[HSE06 hybrid DFT] K2AuAs (#63): computed band gap = 1.6 eV